Simulation summary

## W2RhB2 in #127
r²SCAN results
plasma frequency: 3.60 eV
root-mean-square Fermi velocity: 4.15 ×10⁵ m/s
interconnect figure of merit ρλ: 16.4 ×10⁻¹⁶ Ω m²
min. plasma freq.: 3.28 eV
largest intraband plasma frequency: 3.74 eV
ρ0λ along the best axis: 15.4 ×10⁻¹⁶ Ω m²

## BaSc2Pt9 in #166
r²SCAN results
plasma frequency: 3.44 eV
root-mean-square Fermi velocity: 3.18 ×10⁵ m/s
interconnect figure of merit ρλ: 14.6 ×10⁻¹⁶ Ω m²
min. plasma freq.: 2.48 eV
largest intraband plasma frequency: 3.82 eV
ρ0λ along the best axis: 12.1 ×10⁻¹⁶ Ω m²

## HfTi2Sn in P4/mmm
r²SCAN results
plasma frequency: 2.85 eV
root-mean-square Fermi velocity: 2.50 ×10⁵ m/s
interconnect figure of merit ρλ: 16.5 ×10⁻¹⁶ Ω m²
min. plasma freq.: 2.67 eV
largest intraband plasma frequency: 2.93 eV
ρ0λ along the best axis: 15.5 ×10⁻¹⁶ Ω m²

## MgHf3Fe8 in #160
r²SCAN results
plasma frequency: 2.76 eV
root-mean-square Fermi velocity: 2.59 ×10⁵ m/s
interconnect figure of merit ρλ: 20.8 ×10⁻¹⁶ Ω m²
min. plasma freq.: 2.33 eV
largest intraband plasma frequency: 2.95 eV
ρ0λ along the best axis: 18.6 ×10⁻¹⁶ Ω m²

## La4In5 in #193
r²SCAN results
plasma frequency: 2.37 eV
root-mean-square Fermi velocity: 2.88 ×10⁵ m/s
interconnect figure of merit ρλ: 28.3 ×10⁻¹⁶ Ω m²
min. plasma freq.: 2.06 eV
largest intraband plasma frequency: 2.88 eV
ρ0λ along the best axis: 20.5 ×10⁻¹⁶ Ω m²

## Cu6ZnSn in #187
r²SCAN results
plasma frequency: 7.32 eV
root-mean-square Fermi velocity: 9.28 ×10⁵ m/s
interconnect figure of merit ρλ: 9.06 ×10⁻¹⁶ Ω m²
min. plasma freq.: 6.88 eV
largest intraband plasma frequency: 8.14 eV
ρ0λ along the best axis: 7.58 ×10⁻¹⁶ Ω m²

## Sc2Rh5SnSi2 in #127
r²SCAN results
plasma frequency: 3.97 eV
root-mean-square Fermi velocity: 5.01 ×10⁵ m/s
interconnect figure of merit ρλ: 17.3 ×10⁻¹⁶ Ω m²
min. plasma freq.: 2.00 eV
largest intraband plasma frequency: 6.28 eV
ρ0λ along the best axis: 7.40 ×10⁻¹⁶ Ω m²

## Mn2Pt5Cu in #139
r²SCAN results
plasma frequency: 5.26 eV
root-mean-square Fermi velocity: 5.82 ×10⁵ m/s
interconnect figure of merit ρλ: 11.1 ×10⁻¹⁶ Ω m²
min. plasma freq.: 4.68 eV
largest intraband plasma frequency: 5.53 eV
ρ0λ along the best axis: 9.99 ×10⁻¹⁶ Ω m²

## Hf4FeCoP2 in Pm
r²SCAN results
plasma frequency: 2.71 eV
root-mean-square Fermi velocity: 3.19 ×10⁵ m/s
interconnect figure of merit ρλ: 22.8 ×10⁻¹⁶ Ω m²
min. plasma freq.: 1.98 eV
largest intraband plasma frequency: 3.38 eV
ρ0λ along the best axis: 15.5 ×10⁻¹⁶ Ω m²

## BaMg6Si2 in #123
r²SCAN results
plasma frequency: 4.48 eV
root-mean-square Fermi velocity: 7.98 ×10⁵ m/s
interconnect figure of merit ρλ: 20.5 ×10⁻¹⁶ Ω m²
min. plasma freq.: 4.14 eV
largest intraband plasma frequency: 5.09 eV
ρ0λ along the best axis: 17.0 ×10⁻¹⁶ Ω m²

## BaPd3Si in #74
r²SCAN results
plasma frequency: 3.35 eV
root-mean-square Fermi velocity: 4.60 ×10⁵ m/s
interconnect figure of merit ρλ: 21.9 ×10⁻¹⁶ Ω m²
min. plasma freq.: 3.20 eV
largest intraband plasma frequency: 3.56 eV
ρ0λ along the best axis: 18.4 ×10⁻¹⁶ Ω m²

## CuAg9 in #47
r²SCAN results
plasma frequency: 8.67 eV
root-mean-square Fermi velocity: 13.6 ×10⁵ m/s
interconnect figure of merit ρλ: 9.20 ×10⁻¹⁶ Ω m²
min. plasma freq.: 8.41 eV
largest intraband plasma frequency: 8.87 eV
ρ0λ along the best axis: 8.89 ×10⁻¹⁶ Ω m²

## CoNiSn6 in #12
r²SCAN results
plasma frequency: 3.71 eV
root-mean-square Fermi velocity: 5.88 ×10⁵ m/s
interconnect figure of merit ρλ: 22.3 ×10⁻¹⁶ Ω m²
min. plasma freq.: 3.59 eV
largest intraband plasma frequency: 3.86 eV
ρ0λ along the best axis: 19.7 ×10⁻¹⁶ Ω m²

## La4Bi2AsS in #74
r2SCAN+rVV10 results
plasma frequency: 2.74 eV
root-mean-square Fermi velocity: 5.10 ×10⁵ m/s
interconnect figure of merit ρλ: 34.6 ×10⁻¹⁶ Ω m²
min. plasma freq.: 2.68 eV
largest intraband plasma frequency: 2.78 eV
ρ0λ along the best axis: 33.4 ×10⁻¹⁶ Ω m²

## AuSnAs2 in #12
r²SCAN results
plasma frequency: 5.89 eV
root-mean-square Fermi velocity: 10.3 ×10⁵ m/s
interconnect figure of merit ρλ: 15.6 ×10⁻¹⁶ Ω m²
min. plasma freq.: 4.73 eV
largest intraband plasma frequency: 6.74 eV
ρ0λ along the best axis: 12.8 ×10⁻¹⁶ Ω m²

## Mg8AgIn2 in P4/mmm
r²SCAN results
plasma frequency: 6.32 eV
root-mean-square Fermi velocity: 10.2 ×10⁵ m/s
interconnect figure of merit ρλ: 13.0 ×10⁻¹⁶ Ω m²
min. plasma freq.: 5.94 eV
largest intraband plasma frequency: 6.50 eV
ρ0λ along the best axis: 12.3 ×10⁻¹⁶ Ω m²